First-principles data

triclinic O40Sn4Ti15W (space group P1)
functional: r2SCAN, without spin-orbit coupling, over all directions
electron effective mass: 2.34 m_e

tetragonal Mg2SSe (space group P4/mmm)
functional: r2SCAN+rVV10
shear modulus: 53 GPa
Young's modulus: 128 GPa